Calculated properties

ordered In₀.₂₅Al₀.₇₅As [P4̄3m, cubic], indium-site molybdenum (MoIn), atomically ordered alloy / DD-RSH-CAM / distance from the Mo atom to its nearest neighbour, As (charge +1) 2.48 Å / displacement of the Mo atom from the lattice site (charge +1) 0.02 Å / distance from the Mo atom to its nearest neighbour, As (charge 0) 2.52 Å / displacement of the Mo atom from the lattice site (charge 0) 0.11 Å